Calculated properties

r²SCAN predicts that ZrFe2CP (Cmcm) has a volumetric mass density of 6.74 g/cc, an E_hull (compound itself excluded from the hull) of 53 meV/atom, an E_coh of 5.78 eV per atom and a density of states at the Fermi level of 0.53 per eV per atom.

r²SCAN predicts that the (100) surface of LaPdSi3 (I4mm) has a vacuum work function of 3.73 eV.

vdW-DF-cx gives LaHCl (R-3m) a volumetric mass density of 4.38 g/cc, an E_hull (compound itself excluded from the hull) of -17 meV/atom and a density of states at the Fermi level of 0.19 per eV per atom.

HSE06 gives CuAlS₂ (Pmc2₁) a calculated band gap of 2.93 eV. In the lab, CuAlS2 (I-42d) shows a band gap of 3.45 eV.

r²SCAN predicts that lithium-doped ZnO with a dopant concentration of 10^18.3 cm⁻³, grown at 1300 °C with anion share 1 and a hydrogen partial pressure of 10^−0.5 bar (remark: hydrogen from H2 or its compound with the anion, whichever gives it the lower chemical potential) has a Fermi level E_F at T = 300 K of 0.162 eV, an acceptor level measured from the valence-band edge of 0.234 eV, a log₁₀(solubility/cm⁻³) of 21.21 and a thermodynamic supersaturation of -1.56 eV.

r²SCAN gives YCuGe (P6₃/mmc) a calculated band gap of 0.00 eV.

RPBE gives NpHg₂Cd₂(0001) surface (R3̄m) a RPBE adsorption energy of H of 0.26 eV, a CO adsorption energy (RPBE) of -0.69 eV and a ΔE_H* − ΔE_CO* from RPBE of 0.94 eV.

r²SCAN predicts that Y₂PaPO₄ (R3̄m) has a mean atomic volume of 15.4 A^3/atom.